Computed values

According to EAM (force field), PdCuCo6 (No. 25) has an energy of mixing from Co3Cu and Co3Pd in the P-6m2 structure of -4.151 meV/atom.